Relaxed structures from a DFT study of interstitial Pt at the 90° Shockley partial in Si (Fd-3m)

They can include metastable forms and reference structures, such as a clean host or a free molecule. Learned potentials proposed many of the starting structures, and made any amorphous part.

The defect in the dipole's cell (PtSi576), relaxed in r2SCAN:
577
Lattice="18.8602 -18.9094 0.0129 21.0645 18.9094 -0.0214 0 0 15.3992" pbc="T T T"
Si 19.643 -16.147 0.024
Si 21.83 -15.347 0.022
Si 15.072 -12.991 0.019
Si 21.739 -12.99 0.016
Si 17.293 -12.198 0.02
Si 23.924 -12.162 0.013
Si 10.547 -9.855 0.021
Si 17.263 -9.833 0.015
Si 23.9 -9.82 0.009
Si 19.488 -9.05 0.012
Si 19.52 -6.69 0.012
Si 26.13 -6.7 -0.001
Si 8.256 -5.88 0.011
Si 15.071 -5.893 0.006
Si 21.747 -5.902 0.008
Si 28.342 -5.933 0.019
Si 28.392 -3.585 0.028
Si 15.17 -3.527 0.004
Si 21.852 -3.543 0.007
Si 3.674 -2.757 0.02
Si 17.444 -2.755 0.004
Si 24.087 -2.753 -0.001
Si 17.744 -0.406 0.012
Si 1.079 0.399 0.032
Si 20.263 2.748 0.004
Si 34.014 2.718 0.034
Si 7.338 2.788 0.003
Si 13.747 2.892 0.016
Si 29.328 3.444 0.043
Si 22.513 3.544 0.003
Si 15.957 3.601 0.005
Si 36.226 3.554 0.013
Si 29.359 5.839 0.021
Si 16.018 5.936 0.006
Si 22.619 5.903 0.002
Si 18.227 6.71 0.001
Si 24.863 6.679 0.005
Si 31.606 6.655 0.007
Si 24.891 9.046 0.002
Si 11.645 9.053 -0.01
Si 18.247 9.057 0.002
Si 13.853 9.809 0.025
Si 20.455 9.848 -0.002
Si 27.127 9.83 0.01
Si 20.418 12.203 -0.004
Si 27.1 12.206 0
Si 16.022 12.933 -0.008
Si 22.627 12.995 -0.005
Si 22.53 15.354 -0.007
Si 18.103 16.135 -0.003
Si 3.344 -0.398 0.081
Si 7.626 0.426 0.074
Si 13.833 12.138 0.059
Si 30.608 -2.863 0.161
Si 13.352 0.61 0.263
Si 31.151 -0.63 0.72
Si 11.137 0.614 1.254
Si 33.338 -0.615 1.727
Si 11.72 -3.421 1.807
Si 10.58 2.864 1.76
Si 16.327 -16.142 1.948
Si 18.526 -15.342 1.949
Si 18.424 -12.985 1.941
Si 25.023 -12.962 1.924
Si 13.896 -12.25 1.942
Si 20.631 -12.196 1.938
Si 13.892 -9.857 1.932
Si 20.598 -9.841 1.934
Si 27.186 -9.825 1.906
Si 16.133 -9.059 1.941
Si 29.404 -9.103 1.924
Si 9.428 -9.033 1.946
Si 22.806 -9.043 1.934
Si 29.4 -6.784 1.929
Si 16.167 -6.683 1.942
Si 22.834 -6.693 1.931
Si 9.433 -6.63 1.932
Si 18.414 -5.906 1.937
Si 25.049 -5.912 1.923
Si 11.686 -5.819 1.871
Si 25.139 -3.56 1.924
Si 4.828 -3.534 1.95
Si 18.519 -3.542 1.939
Si 33.753 -2.907 1.935
Si 20.77 -2.751 1.928
Si 14.059 -2.699 1.909
Si 21.049 -0.399 1.913
Si 27.592 -0.43 1.873
Si 23.319 0.392 1.866
Si 37.72 0.407 1.92
Si 23.621 2.742 1.918
Si 4.074 2.76 1.937
Si 16.971 2.754 1.936
Si 32.729 3.393 1.943
Si 19.198 3.545 1.932
Si 25.912 3.494 1.916
Si 6.226 3.605 1.907
Si 12.714 3.725 1.921
Si 32.718 5.809 1.927
Si 19.299 5.901 1.927
Si 25.987 5.871 1.921
Si 12.737 6.031 1.93
Si 14.954 6.728 1.933
Si 21.523 6.696 1.928
Si 8.342 6.762 1.862
Si 28.264 9.037 1.936
Si 14.959 9.053 1.944
Si 21.554 9.057 1.927
Si 17.154 9.843 1.93
Si 23.779 9.846 1.926
Si 17.119 12.186 1.93
Si 23.751 12.212 1.924
Si 19.309 12.987 1.924
Si 25.975 13.01 1.926
Si 19.21 15.338 1.92
Si 21.395 16.143 1.919
Si 21.086 18.503 1.931
Si 31.596 -6.031 2.016
Si 27.354 -2.788 1.951
Si 7.052 -2.705 1.958
Si 14.535 -0.373 2.01
Si 4.47 0.413 2.005
Si 16.755 0.4 1.962
Si 30.377 2.65 2.023
Si 28.247 6.64 1.956
Si 31.582 -3.71 2.084
Si 6.785 -0.34 2.109
Si 29.777 0.345 2.297
Si 11.235 -0.342 3.463
Si 34.282 0.346 3.703
Si 9.468 3.678 3.695
Si 26.088 -9.075 3.837
Si 12.776 -9.025 3.849
Si 26.09 -6.749 3.847
Si 12.793 -6.626 3.826
Si 28.304 -6.049 3.849
Si 21.848 -3.55 3.849
Si 24.072 -2.759 3.843
Si 10.658 -2.647 3.755
Si 24.299 -0.404 3.825
Si 36.58 -0.414 3.788
Si 26.516 0.368 3.781
Si 33.99 2.711 3.836
Si 13.688 2.78 3.827
Si 22.528 3.539 3.847
Si 36.212 3.538 3.841
Si 22.631 5.903 3.848
Si 9.45 6.002 3.763
Si 24.877 6.683 3.846
Si 24.909 9.061 3.846
Si 27.143 12.257 3.847
Si 22.617 12.986 3.848
Si 22.514 15.343 3.845
Si 18.105 16.145 3.843
Si 19.645 -16.145 3.874
Si 21.831 -15.343 3.873
Si 15.066 -13.005 3.861
Si 21.733 -12.993 3.864
Si 17.289 -12.21 3.863
Si 23.925 -12.197 3.858
Si 10.547 -9.862 3.865
Si 23.889 -9.854 3.855
Si 17.263 -9.845 3.86
Si 19.488 -9.059 3.858
Si 19.522 -6.699 3.856
Si 15.056 -5.866 3.865
Si 21.745 -5.905 3.854
Si 8.319 -5.799 3.865
Si 28.326 -3.743 3.854
Si 34.815 -3.616 3.887
Si 15.13 -3.49 3.87
Si 8.307 -3.385 3.856
Si 3.65 -2.766 3.868
Si 17.425 -2.742 3.867
Si 3.327 -0.406 3.878
Si 17.732 -0.393 3.924
Si 1.093 0.404 3.859
Si 13.433 0.424 3.901
Si 20.006 0.396 3.877
Si 20.277 2.748 3.855
Si 26.985 2.699 3.874
Si 7.294 2.89 3.858
Si 15.905 3.549 3.857
Si 29.354 5.834 3.908
Si 15.996 5.9 3.859
Si 31.606 6.645 3.857
Si 18.21 6.685 3.852
Si 11.643 6.766 3.85
Si 18.238 9.034 3.85
Si 11.638 9.085 3.856
Si 13.859 9.8 3.873
Si 20.445 9.838 3.853
Si 27.147 9.866 3.854
Si 13.845 12.119 3.902
Si 20.41 12.195 3.851
Si 16.019 12.951 3.864
Si 30.463 -2.89 4.004
Si 29.318 3.437 3.964
Si 7.7 0.6 4.125
Si 29.885 -0.638 4.453
Si 9.905 0.605 5.124
Si 27.706 -0.622 5.523
Si 10.445 2.848 5.628
Si 11.71 -3.431 5.74
Si 33.429 -0.416 5.722
Si 37.675 0.396 5.726
Si 8.356 6.742 5.713
Si 16.296 -16.151 5.793
Si 18.505 -15.355 5.796
Si 18.412 -12.996 5.792
Si 25.021 -12.948 5.796
Si 13.942 -12.199 5.785
Si 20.621 -12.208 5.79
Si 20.586 -9.853 5.786
Si 13.916 -9.824 5.772
Si 27.192 -9.836 5.757
Si 22.794 -9.063 5.779
Si 29.398 -9.075 5.79
Si 9.428 -9.04 5.791
Si 16.152 -9.043 5.783
Si 29.393 -6.754 5.796
Si 16.183 -6.676 5.779
Si 22.815 -6.716 5.78
Si 9.432 -6.64 5.787
Si 31.602 -6.023 5.828
Si 18.428 -5.903 5.781
Si 25.024 -5.949 5.772
Si 11.68 -5.827 5.764
Si 4.815 -3.551 5.783
Si 25.082 -3.612 5.771
Si 18.538 -3.545 5.78
Si 27.289 -2.904 5.756
Si 33.692 -2.788 5.782
Si 7.024 -2.708 5.773
Si 14.019 -2.694 5.818
Si 20.789 -2.75 5.78
Si 21.081 -0.401 5.796
Si 4.314 0.407 5.827
Si 16.594 0.406 5.845
Si 23.327 0.4 5.784
Si 16.958 2.747 5.784
Si 4.077 2.771 5.785
Si 23.608 2.751 5.782
Si 19.193 3.538 5.776
Si 25.882 3.523 5.785
Si 32.856 3.52 5.789
Si 6.235 3.627 5.801
Si 12.659 3.579 5.754
Si 12.703 5.924 5.761
Si 19.297 5.897 5.777
Si 25.976 5.892 5.781
Si 32.784 5.892 5.777
Si 14.917 6.689 5.784
Si 21.525 6.688 5.773
Si 28.229 6.674 5.805
Si 14.937 9.027 5.798
Si 21.555 9.048 5.774
Si 28.257 9.058 5.785
Si 17.144 9.811 5.776
Si 23.78 9.835 5.773
Si 17.118 12.152 5.773
Si 23.748 12.2 5.77
Si 19.3 12.989 5.774
Si 25.969 12.995 5.772
Si 19.207 15.348 5.773
Si 21.396 16.148 5.772
Si 21.086 18.51 5.757
Si 31.576 -3.705 5.871
Si 6.523 -0.374 5.886
Si 14.269 -0.334 5.947
Si 30.63 2.697 5.86
Si 31.226 0.385 6.011
Si 9.812 -0.374 7.311
Si 10.407 -2.681 7.598
Si 26.838 0.318 7.569
Si 9.464 3.672 7.588
Si 9.441 5.993 7.641
Si 19.638 -16.149 7.722
Si 21.826 -15.35 7.721
Si 15.073 -12.986 7.717
Si 21.735 -12.993 7.715
Si 17.295 -12.196 7.718
Si 23.92 -12.168 7.712
Si 10.551 -9.855 7.717
Si 17.264 -9.831 7.714
Si 23.893 -9.829 7.707
Si 26.099 -9.054 7.683
Si 12.787 -9.044 7.698
Si 19.49 -9.049 7.712
Si 12.815 -6.66 7.675
Si 19.523 -6.688 7.711
Si 26.113 -6.719 7.696
Si 28.321 -5.964 7.717
Si 8.257 -5.881 7.712
Si 15.072 -5.892 7.705
Si 21.751 -5.9 7.708
Si 28.346 -3.629 7.714
Si 34.794 -3.639 7.677
Si 8.183 -3.508 7.7
Si 15.171 -3.527 7.704
Si 21.862 -3.541 7.709
Si 3.675 -2.757 7.722
Si 17.446 -2.755 7.704
Si 24.099 -2.754 7.702
Si 17.745 -0.406 7.712
Si 24.492 -0.414 7.652
Si 36.679 -0.405 7.683
Si 1.075 0.397 7.737
Si 19.984 0.398 7.694
Si 34.462 0.395 7.661
Si 20.264 2.748 7.705
Si 27.042 2.688 7.669
Si 34.01 2.733 7.725
Si 7.338 2.788 7.702
Si 13.746 2.892 7.716
Si 29.342 3.449 7.73
Si 22.514 3.543 7.704
Si 15.956 3.602 7.706
Si 36.224 3.559 7.708
Si 29.367 5.842 7.711
Si 16.017 5.936 7.708
Si 22.62 5.902 7.703
Si 11.645 6.734 7.681
Si 18.227 6.709 7.703
Si 24.864 6.679 7.705
Si 31.614 6.656 7.701
Si 24.893 9.046 7.703
Si 11.641 9.055 7.688
Si 18.247 9.055 7.705
Si 13.847 9.818 7.722
Si 20.454 9.848 7.698
Si 27.128 9.83 7.715
Si 20.419 12.204 7.696
Si 27.101 12.206 7.702
Si 16.013 12.936 7.685
Si 22.627 12.995 7.696
Si 22.531 15.355 7.695
Si 18.087 16.139 7.693
Si 30.548 -2.921 7.809
Si 3.342 -0.398 7.785
Si 7.627 0.426 7.774
Si 13.82 12.15 7.751
Si 13.35 0.611 7.962
Si 31.034 -0.663 8.086
Si 11.136 0.614 8.954
Si 33.121 -0.657 9.259
Si 11.72 -3.422 9.506
Si 10.579 2.865 9.46
Si 16.32 -16.135 9.649
Si 18.523 -15.341 9.647
Si 18.423 -12.983 9.641
Si 25.022 -12.964 9.623
Si 13.904 -12.236 9.64
Si 20.631 -12.196 9.638
Si 13.897 -9.848 9.631
Si 20.599 -9.839 9.634
Si 27.183 -9.829 9.606
Si 16.137 -9.053 9.64
Si 29.401 -9.108 9.624
Si 9.431 -9.037 9.645
Si 22.807 -9.043 9.634
Si 29.391 -6.791 9.629
Si 16.17 -6.679 9.641
Si 22.838 -6.691 9.632
Si 9.434 -6.633 9.632
Si 18.418 -5.903 9.637
Si 25.055 -5.912 9.625
Si 11.687 -5.821 9.57
Si 25.154 -3.557 9.629
Si 18.523 -3.54 9.639
Si 33.712 -2.89 9.602
Si 14.058 -2.7 9.608
Si 20.776 -2.75 9.629
Si 21.055 -0.399 9.611
Si 27.71 -0.435 9.629
Si 23.33 0.389 9.559
Si 37.696 0.41 9.616
Si 23.628 2.739 9.615
Si 4.072 2.759 9.636
Si 16.97 2.754 9.635
Si 32.751 3.415 9.645
Si 19.196 3.546 9.631
Si 25.921 3.491 9.609
Si 6.224 3.604 9.606
Si 12.713 3.727 9.62
Si 32.731 5.822 9.625
Si 19.299 5.901 9.628
Si 25.992 5.868 9.617
Si 12.735 6.034 9.629
Si 14.95 6.735 9.633
Si 21.523 6.698 9.626
Si 8.34 6.76 9.562
Si 28.268 9.028 9.637
Si 14.952 9.062 9.642
Si 21.554 9.058 9.626
Si 17.15 9.848 9.628
Si 23.779 9.847 9.625
Si 17.11 12.192 9.625
Si 23.752 12.212 9.624
Si 19.303 12.987 9.62
Si 25.976 13.01 9.627
Si 19.204 15.338 9.61
Si 21.389 16.144 9.617
Si 21.069 18.503 9.631
Si 31.578 -6.015 9.709
Si 4.829 -3.534 9.65
Si 27.377 -2.792 9.659
Si 7.054 -2.705 9.658
Si 14.532 -0.373 9.709
Si 4.473 0.413 9.705
Si 16.75 0.4 9.659
Si 30.416 2.661 9.698
Si 28.256 6.627 9.656
Si 31.543 -3.692 9.77
Si 6.787 -0.34 9.809
Si 29.978 0.332 9.902
Si 11.235 -0.342 11.163
Pt 31.996 -0.06 11.274
Si 9.468 3.68 11.395
Si 26.085 -9.082 11.539
Si 12.776 -9.026 11.549
Si 12.792 -6.627 11.526
Si 24.083 -2.759 11.545
Si 10.658 -2.648 11.454
Si 24.31 -0.405 11.515
Si 36.57 -0.438 11.482
Si 26.527 0.382 11.456
Si 34.318 0.443 11.516
Si 13.687 2.781 11.526
Si 22.528 3.54 11.54
Si 36.237 3.579 11.547
Si 22.631 5.904 11.545
Si 9.45 6.004 11.464
Si 24.878 6.684 11.54
Si 18.236 9.038 11.548
Si 24.91 9.06 11.544
Si 20.408 12.195 11.547
Si 27.145 12.253 11.546
Si 22.615 12.986 11.546
Si 22.512 15.343 11.541
Si 18.096 16.129 11.535
Si 19.643 -16.145 11.573
Si 21.829 -15.344 11.572
Si 15.079 -12.975 11.562
Si 21.732 -12.994 11.564
Si 17.301 -12.194 11.565
Si 23.924 -12.2 11.558
Si 10.547 -9.866 11.566
Si 23.886 -9.858 11.556
Si 17.27 -9.833 11.561
Si 19.494 -9.052 11.559
Si 26.086 -6.758 11.55
Si 19.526 -6.694 11.557
Si 28.3 -6.069 11.556
Si 15.055 -5.867 11.564
Si 21.75 -5.902 11.555
Si 8.32 -5.801 11.565
Si 28.318 -3.768 11.567
Si 34.791 -3.596 11.561
Si 15.129 -3.491 11.569
Si 21.855 -3.547 11.55
Si 8.308 -3.387 11.555
Si 3.649 -2.766 11.565
Si 17.424 -2.742 11.565
Si 3.326 -0.406 11.574
Si 17.727 -0.393 11.619
Si 1.092 0.405 11.551
Si 13.432 0.424 11.6
Si 19.999 0.397 11.567
Si 20.276 2.748 11.552
Si 26.994 2.705 11.569
Si 34.016 2.776 11.561
Si 7.294 2.891 11.557
Si 15.904 3.551 11.555
Si 29.363 5.806 11.608
Si 15.994 5.902 11.556
Si 31.609 6.639 11.558
Si 18.209 6.688 11.551
Si 11.643 6.768 11.551
Si 11.637 9.087 11.557
Si 13.854 9.814 11.572
Si 20.443 9.839 11.55
Si 27.15 9.861 11.553
Si 13.834 12.137 11.599
Si 16.008 12.966 11.554
Si 30.459 -2.941 11.745
Si 29.338 3.398 11.662
Si 7.702 0.601 11.824
Si 29.911 -0.732 12.368
Si 9.906 0.605 12.824
Si 27.661 -0.594 13.222
Si 10.446 2.848 13.328
Si 11.709 -3.432 13.44
Si 37.679 0.399 13.41
Si 8.357 6.744 13.414
Si 21.089 18.511 13.448
Si 16.301 -16.146 13.494
Si 18.51 -15.353 13.499
Si 18.414 -12.993 13.493
Si 25.023 -12.947 13.496
Si 13.938 -12.2 13.489
Si 20.623 -12.206 13.491
Si 13.914 -9.825 13.474
Si 20.589 -9.849 13.487
Si 27.195 -9.833 13.459
Si 22.797 -9.059 13.48
Si 29.402 -9.072 13.495
Si 9.428 -9.042 13.491
Si 16.151 -9.044 13.484
Si 29.402 -6.75 13.503
Si 16.181 -6.677 13.479
Si 22.819 -6.712 13.482
Si 9.432 -6.642 13.487
Si 31.613 -6.019 13.547
Si 18.427 -5.903 13.481
Si 25.03 -5.943 13.475
Si 11.68 -5.828 13.464
Si 4.814 -3.551 13.48
Si 25.093 -3.605 13.477
Si 18.535 -3.545 13.478
Si 27.306 -2.893 13.465
Si 33.719 -2.791 13.491
Si 7.024 -2.708 13.471
Si 14.019 -2.694 13.518
Si 20.785 -2.75 13.476
Si 21.069 -0.4 13.484
Si 33.437 -0.432 13.501
Si 4.315 0.408 13.523
Si 16.593 0.406 13.543
Si 23.308 0.404 13.461
Si 16.958 2.747 13.482
Si 4.078 2.772 13.484
Si 23.604 2.754 13.475
Si 19.192 3.539 13.474
Si 25.878 3.529 13.474
Si 32.848 3.517 13.508
Si 6.235 3.628 13.501
Si 12.66 3.58 13.453
Si 12.704 5.924 13.461
Si 19.297 5.898 13.474
Si 25.974 5.895 13.476
Si 32.777 5.889 13.486
Si 14.917 6.691 13.481
Si 21.525 6.688 13.471
Si 28.232 6.661 13.5
Si 14.936 9.03 13.493
Si 21.554 9.049 13.471
Si 28.259 9.048 13.483
Si 17.141 9.818 13.472
Si 23.779 9.834 13.47
Si 17.113 12.162 13.466
Si 23.747 12.2 13.468
Si 19.3 12.986 13.471
Si 25.968 12.994 13.469
Si 19.206 15.343 13.469
Si 21.394 16.148 13.466
Si 31.601 -3.699 13.611
Si 6.524 -0.374 13.584
Si 14.269 -0.334 13.646
Si 30.626 2.665 13.596
Si 31.213 0.367 13.965
Si 9.811 -0.374 15.011
Si 26.755 0.341 15.241
Si 10.406 -2.681 15.297
Si 24.441 -0.409 15.335
Si 9.464 3.671 15.287
Si 9.442 5.993 15.341
Si 12.784 -9.046 15.4
Si 26.108 -9.04 15.384
Si 12.814 -6.661 15.376
Si 34.812 -3.642 15.39
Si 8.182 -3.508 15.399
Si 36.72 -0.409 15.377
Si 19.984 0.398 15.391
Si 34.513 0.384 15.386
Si 27.021 2.701 15.366
Si 11.647 6.732 15.382
